crystal  symmetry  system  theory  remark  result
hydroxylated (010) surface of β-Ga₂O₃ with terminal and bridging OH densities of 5.8 and 5.8 nm⁻², respectively  -  reaction O-GaEt2* + N2O → O-GaEt(OEt)* + N2 (oxidant's insertion; following O-H* + GaEt3 → O-GaEt2* + C2H6; the grafted Ga is bonded to one O and one OH of the surface), surface supercell of 1.37 nm²  transition-state theory on rev-vdW-DF2//r2SCAN+rVV10  not checked against measurements  log10 of the rate of crossing the barrier in s⁻¹ (from the gas at 1 Torr, per free site, 100 °C) -17.9; log10 of the rate of crossing the barrier in s⁻¹ (from the gas at 1 Torr, per free site, 200 °C) -13.4; log10 of the rate of crossing the barrier in s⁻¹ (from the gas at 1 Torr, per free site, 300 °C) -10.5; log10 of the rate of crossing the barrier in s⁻¹ (from the gas at 1 Torr, per free site, 400 °C) -8.4; log10 of the rate constant of crossing the barrier in s⁻¹ (from the adsorbed state, 100 °C) -11.5; log10 of the rate constant of crossing the barrier in s⁻¹ (from the adsorbed state, 200 °C) -6.3
amorphous phase of In-Ga-Zn-O with 4:1:1 cation stoichiometry  -  Ga atom (bonded to 4 O; 3.88 Å from the defect) at interstitial H (charge -1; as a hydroxyl; nearest metals Zn at 2.4 Å, In at 2.6 Å, In at 2.7 Å, In at 3.0 Å and In at 3.3 Å)  DFT (r2SCAN)  not checked against measurements; a learned potential made the glass; metals trap two of the electrons, and in HSE06 such forms are almost never as stable as charge +1; includes a lasting rearrangement of the glass; without the cell's charged background, about 0.2 eV higher per unit of positive charge; with the core hole its sign may differ  initial-state Ga 1s binding-energy shift (relative to its element's mean in the defect-free film) 0.52 eV; initial-state Ga 1s binding-energy shift (relative to the same atom without the defect) 0.16 eV
Al(C₂H₅)Cl₂* → Al(C₂H₅)Cl* + Cl*, Al/Cu-terminated θ-CuAl₂(101)  -  -  RPBE//rev-vdW-DF2  this method puts whole depositions too far uphill  reaction energy (each species adsorbed separately) -0.02 eV
CH₄* → CH₃* + H* on Ni/Si-terminated NiSi(111) with 5.2 CH₃ per nm² already adsorbed  -  A = 1.16 nm²  r2SCAN+rVV10//rev-vdW-DF2  the same calculation in rev-vdW-DF2 missed its lab check on clean surfaces' barriers  activation barrier from the adsorbed reactant 1.69 eV; reverse activation barrier from the separately adsorbed products 0.88 eV; energy of the transition state relative to the gas-phase reactant 1.52 eV; energy of the transition state less that on the clean surface, both relative to the gas 0.59 eV
SnO₂ glass  -  one triplet O2 molecule, at one cell's bottleneck, in a ring of 5 Sn and 5 O atoms, centred 1.66 Å from the nearest atom of the undisturbed glass, closest contact O to O 2.20 Å  r2SCAN on r2SCAN+rVV10 geometries  not checked against measurements; a learned potential made the glass; bonds of the glass change; the search can miss sites where the gas takes an electron or reacts; one of the path's saddles is unconfirmed, so the barrier may be too low  barrier to permeation (highest point of the easiest path through the glass, relative to the free gas) 3.95 eV; barrier to diffusion (highest point of the easiest path through the glass, relative to the lowest site) 3.79 eV
amorphous phase of In-Ga-Zn-O with 10:1:1 cation stoichiometry  -  O atom (bonded to 3 In and 1 Zn at 1.98 to 2.22 Å), defect-free quenched configuration #7  LAK on r2SCAN geometries  such values missed their lab check; a learned potential made the glass  quadrupole coupling C_Q of ¹⁷O 0.93 MHz
bond-breaking step HCOOH* → COOH* + hydrogen adatom on ruthenium (101̄5) with a preadsorbed C₂H₅ density of 5.9 nm⁻²  -  A = 1.35 nm²  harmonic transition-state theory on RPBE//rev-vdW-DF2  the layer rearranges into a higher form than its reference, and a lower one may exist; the layer has a lower arrangement that the search missed; the search may have missed a lower arrangement of the layer; the reactant is unbound in this method, so this means little  log10 of the forward rate constant in s⁻¹ (200 °C) 3.1; log10 of the forward rate constant in s⁻¹ (300 °C) 4.7; log10 of the forward rate constant in s⁻¹ (400 °C) 5.9
iridium (Ir)  Fm3̄m  randomly distributed Zn_Ir substitutional defects, 5.8 defects per 100 lattice sites, static lattice, directionally averaged  LDA + Kubo-Greenwood on PBEsol geometries  -  residual resistivity 23.2 μΩ cm; residual resistivity per defect concentration 4.0 μΩ cm per % of sites
normal-density SiO₂ continuous random network generated by bond switching  -  reaction Si-O + HBr → Si-Br + H-O of one molecule with one Si-O bond, after reaction, site: 1.63 Å Si–O bond selected for low product energy, Si coordinated by 4 O, leaving O by 2 Si, angle to the bond 133°  r2SCAN+rVV10  the glass is a bond-switching model  distance from the attacked Si to the leaving O 3.00 Å; distance from the attacked Si to the molecule's Br 2.22 Å; distance from the molecule's Br to the transferred H 2.60 Å; distance from the leaving O to the transferred H 0.97 Å
amorphous In-Zn-O with In:Zn = 1:1  -  O atom (bonded to 1 In and 2 Zn; 3.67 Å from the defect) at an O vacancy with one H 2.2 Å away (charge -1; as H on metal; the missing O was bonded to 2 In and 1 Zn; the metals nearest to the vacant site are Zn at 1.7 Å, In at 1.7 Å, In at 1.9 Å, Zn at 3.1 Å and Zn at 3.5 Å)  LAK on r2SCAN geometries  such values missed their lab check; a learned potential made the glass; it may ionize in a larger cell; metals trap two of the electrons, and in HSE06 such forms are almost never as stable as charge +1  quadrupole coupling C_Q of ¹⁷O 3.46 MHz
*Al(CH₃)₃ decomposition to *Al(CH₃)₂ + *CH₃ over the Al-terminated (110) facet of Al₃Ti already covered by 17.9 Ti adatoms per nm²  -  A = 1.4 nm²  harmonic transition-state theory on r2SCAN+rVV10//rev-vdW-DF2  the same calculation in rev-vdW-DF2 missed its lab check on clean surfaces' barriers; the surface itself rearranges; the program warned about an electronic state; the layer rearranges into a lower form than its reference; no saddle was found on the path  log10 of the backward rate constant in s⁻¹ (300 °C, per site at unit coverages) 1.9
amorphous InGaZnO₄ surface carrying 6.9 × 10¹⁴ OH/cm²  -  band of the Ga-O stretch of O bonded to Ga and W (mixed with the W-O stretch of O bonded to Ga and W; one mode per cell) at the reacting site after the step O-H* + O-WF5* → (O)2WF4* + HF (earlier: WF6 binds at O-H and loses F as HF), simulation cell of 1.2 nm²  DFT-PBEsol  one small patch, and a learned potential made the glass; the product may have lower forms  mean length of the stretching bonds 1.843 Å
amorphous phase of In-Ga-Zn-O with 3:1:1 cation stoichiometry  -  O atom (neighbours Ga at 1.93 Å (which has 5 O), In at 2.07 Å (6 O), In at 2.19 Å (6 O)), pristine, quenched model 7, 1 eV broadening, energies calibrated against the measured ZnO peak  LAK with a full core hole on r2SCAN geometries  such values missed their lab check; a learned potential made the glass  onset of the O K-edge absorption (where the cross-section reaches 0.25 Mb) 531.65 eV; centroid of the O K-edge absorption (over 528 to 548 eV) 538.56 eV; peak energy of the O K-edge absorption (1st of 4 peaks) 534.3 eV; peak energy of the O K-edge absorption (2nd of 4 peaks) 537.1 eV; peak energy of the O K-edge absorption (3rd of 4 peaks) 540.2 eV; peak energy of the O K-edge absorption (4th of 4 peaks) 542.9 eV
Hf/N-terminated HfN(100) with adsorbed HfH(NH)Cl  -  -  RPBE//rev-vdW-DF2  the same calculation in rev-vdW-DF2 missed its lab check  formation energy (against Hf(s), HCl(g), NH3(g) and H2(g)) -3.20 eV
wurtzite beryllium monoxide  -  B_Be, charge -1, atom: Be with 4 O at 1.64 to 1.94 Å, 1 B at 1.84 Å and 1 Be at 2.10 Å, 1.8 Å from the defect  r2SCAN ΔSCF  such values missed their lab check, which had only other elements  core-level Be 1s binding-energy shift (relative to the perfect crystal) -1.39 eV
Ta in place of Ti at the 180° domain wall on (100) in tetragonal BaTiO3  -  with a and b clamped to SrTiO3, charge +1, defect at (0.5, 0.5, 0.5) of the non-polar parent's cell, one defect per 65 Å² of wall, wall moving held flat  PBEsol on r2SCAN+rVV10 geometries  not checked against measurements; uncorrected for its images' field, which can attract the wall  barrier for the wall to step through the defect (easier direction) 0.235 eV; barrier for the wall to step through the defect (harder direction) 0.236 eV
gaseous GeF4(NCMe)  -  name: (acetonitrile)tetrafluorogermanium  binary-encounter-Bethe (BEB) theory on Hartree-Fock orbitals with an ωB97M-V threshold  this method missed its lab check; its ionization threshold is unsure  peak total electron-impact ionization cross section 11.4 Å²
gas-phase protolysis Ni(CH2CHCH2)Cp + CH3CH2OH → Ni(CH2CHCH2)(CH3CH2O) + CpH  -  -  ωB97M-V//ωB97X-D3(BJ)  this method missed its lab check on activation energies; the saddle lies below the separated products  activation enthalpy at 298 K (from separated reactants, singlet path) 82.2 kJ/mol
free sheet of graphene  -  one impact of a neutral 25 eV F atom, incident along the normal, on a line that passes 1.10 Å from C at the top and 1.11 Å from C at the top, slab at 0 K, depths below the host's highest atom, negative above it  r2SCAN molecular dynamics  one trajectory, not a mean  depth of the projectile (at 0.6 fs) -2.76 Å; depth of the projectile (at 4.4 fs) -2.13 Å; depth of the projectile (at 8.2 fs) -1.51 Å; depth of the projectile (at 12.9 fs) -0.84 Å; depth of the projectile (at 14.8 fs) -0.62 Å; depth of the projectile (at 21.4 fs) -0.19 Å
polar orthorhombic Hf₀.₅Zr₀.₅O₂ (space group Pca2_1) with 6.25% of the cations replaced by Sr and 12.5% by Ta  -  σ = 0, Hf₁₃Zr₁₃Ta₄Sr₂O₆₄ SQS (one configuration), lowest path found for P reversal of 32 f.u., no constraint on the path  DFT (LDA)  not checked against measurements  switching barrier 29.0 meV per formula unit
the reaction Al(CH3)2* + ZrBr4* → Al(CH3)2Br* + ZrBr3* on Al-terminated D023-ZrAl3(110)  -  -  r2SCAN+rVV10//rev-vdW-DF2  the same calculation in rev-vdW-DF2 missed its lab check  activation barrier from the separately adsorbed reactants 0.70 eV
zinc-blende SiGe  F4̄3m  Ir_Si, ordered alloy, charge state -1  DFT (r2SCAN)  such values missed their lab check; metastable, as the same atoms form a lower defect; the ground state's spin is unsure; one k-point can split like atoms by about 0.3 eV; the frozen core may make Si's shifts 10 to 20% too large  initial-state Si 2p binding-energy shift from the perfect crystal (mean over 3 atoms 3.8 Å from the defect's centre) -0.34 eV; initial-state Si 2p binding-energy shift from the perfect crystal (mean over 6 atoms 3.9 Å from the defect's centre) -0.25 eV; initial-state Si 2p binding-energy shift from the perfect crystal (mean over 3 atoms 4.1 Å from the defect's centre) -0.43 eV
near-interface O vacancy in polar-face SiO₂/4H-SiC interface model 3  -  interface 2 between 4H-SiC (C face, (0001̄)) and amorphous SiO₂, 5.2 Å into the SiO₂, 2 Si nearest neighbours  TASK  one site in one model; not converged with the cell's size; the same calculation in HSE06 missed its lab check  effective correlation energy U (charge +1) -0.78 eV
In/Pt(111) (single adatom)  -  no reaction with the surface  RPBE  the same calculation in r2SCAN+rVV10 missed its lab check  binding energy against the free atom (positive if bound) 3.26 eV
decomposition of surface-bound CH₃OH to surface-bound CH₂OH and H on Mo(110) with 5.3 coadsorbed Cl atoms per nm²  -  A = 1.12 nm²  harmonic transition-state theory on optB88-vdW//rev-vdW-DF2  the same calculation in rev-vdW-DF2 missed its lab check on clean surfaces' barriers; the barrier may be too high, as the path starts above the reactants' lowest state; any barrier to entering the layer is left out  log10 of the reaction probability per collision from the gas (300 °C, if the layer doesn't block it) -6.1
Si dangling bond backed by two Si and one Ge near the SiO₂/Si₀.₅Ge₀.₅(001) interface, with the Si₀.₅Ge₀.₅ strained to Si  -  0.8 Å into the Si0.5Ge0.5 from interface 2, total charge 0, reaction: Si• + HCl → Si-Cl + H  LC-ωPBE  one path at one site in one model; the released atom ends up bonded, not free; not checked against measurements  energy of the initial state relative to the neutral dangling bond alone and HCl in the gas 1.39 eV; energy of the final state relative to the neutral dangling bond alone and HCl in the gas 0.45 eV
Sn in place of one Al atom in the top plane of the Al-terminated NiAl(100) surface  -  -  RPBE on rescaled rev-vdW-DF2 geometries  the same calculation in rev-vdW-DF2 missed its lab check on pure metals; the clean slab may be magnetic  substitution energy (Sn taken from solid α-Sn, Al returned to solid Al) -0.20 eV
amorphous In-Ga-Zn oxide (In:Ga:Zn = 1:4:1)  -  O atom (neighbours Ga at 1.83 Å (which has 4 O), Ga at 1.99 Å (5 O), Zn at 2.09 Å (4 O); 3.23 Å from the defect) at an O vacancy (charge 0; the missing O was bonded to 2 Ga and 1 Zn; nearest metals Zn at 1.3 Å, Ga at 1.5 Å, Ga at 2.9 Å, Ga at 3.2 Å and Ga at 3.3 Å)  LAK on r2SCAN geometries  such values missed their lab check; a learned potential made the glass  quadrupole coupling C_Q of ¹⁷O 3.59 MHz; field-gradient asymmetry η 0.76
sinoite (disilicon dinitride oxide)  -  Bi_Si, global-minimum configuration found for each charge state  DFT (r2SCAN)  the supercell may bias an open shell's anisotropy; not checked against measurements  slope of the formation energy with tensile biaxial strain in the (001) plane (charge 0) -233 meV/%; slope of the formation energy with tensile strain under uniaxial stress along [100] (charge 0) -145 meV/%
amorphous In-Ga-O with In:Ga = 1:5  -  In atom (bonded to 6 O; 3.98 Å from the defect) at an O vacancy holding two H (charge +2; as one H on metal and a hydroxyl; the missing O was bonded to 1 In and 2 Ga; nearest metals Ga at 1.8 Å, Ga at 1.9 Å, In at 2.5 Å, Ga at 3.2 Å and Ga at 3.6 Å)  DFT (r2SCAN)  such values missed their lab check, which had only other elements; a learned potential made the glass  quadrupole coupling C_Q of ¹¹⁵In 195 MHz; field-gradient asymmetry η 0.76
clean monoclinic HfO₂(001) surface  -  etch step PF3(g) → F (on 2 Hf) + PF2 (on 1 Hf and 1 O), with the surface's Hf-O parted (PF3 breaking its P-F bond), cell area 1.06 nm²  RPBE//r2SCAN+rVV10  not checked against measurements; the surface is metastable, as it has a lower form  adsorption energy before reaction (negative if bound) 0.15 eV; reaction energy (from the separated reactants to the product) -1.89 eV
CuAu-I ordered InGaAs₂  P4̄m2  interstitial He (Heᵢ) diffusion, an ordered alloy, path: the lowest for long-range travel within one plane, charge 0  hybrid DFT (HSE06)  a rival form or path lies close; not checked against measurements  lowest principal value of the saddle's elastic dipole less the ground state's orientation average (positive if it expands the crystal) -1.7 eV; middle principal value of the saddle's elastic dipole less the ground state's orientation average (positive if it expands the crystal) 1.9 eV; highest principal value of the saddle's elastic dipole less the ground state's orientation average (positive if it expands the crystal) 2.4 eV